Crystal  System  Theory  Remark  Result
SiF(CH3)2* fragmentation step giving SiFCH3* + CH3* on an Ru(0001) slab  -  optB88-vdW//rev-vdW-DF2  not checked against measurements  surface reaction energy ΔE, each adsorbate in its own cell -0.35 eV
pristine Mo(110)  reaction MoCl5 → MoCl4* + Cl* at a full inhibitor layer of butanal (bound by butanal → C4H7O* + ½ H2; 5.9 per nm²), in-plane cell area 1.54 nm²  r²SCAN+rVV10  not checked against measurements; other bonds change too; the inhibitors move aside, over an unknown barrier  adsorbed-product state energy with respect to the isolated reactants -1.64 eV